First-principles data

formula & symmetry & system & method & lattice parameter a [Å] & cell parameter along the b axis [Å] & c [Å] & theoretical density [g/cc] & ⟨d$_{NN}$⟩ [Å] & shortest Mn nearest-neighbour distance [Å] \\
\hline
MnFeNi$_{2}$ & Cmmm, #65 & (100) biaxial strain, ε = -1.2% & PBEsol & 4.978 & 6.999 & 2.442 & 8.907 & 2.442 & 2.442 \\